V_O–N complex near the a-La2O3/a-HfO2 interface, 0.5 Å from interface 1 on the amorphous HfO2 side by hybrid DFT (HSE06) (remark: one site in one model; includes a wider rearrangement of the stack; this method missed its lab check) -> (+5/+4) charge transition level above the VBM of amorphous La2O3 1.26 eV, (+4/+3) charge transition level above the VBM of amorphous La2O3 1.76 eV, (+4/-1) charge transition level above the VBM of amorphous La2O3 1.79 eV, (+3/+1) charge transition level above the VBM of amorphous La2O3 1.79 eV, (+1/-1) charge transition level above the VBM of amorphous La2O3 1.80 eV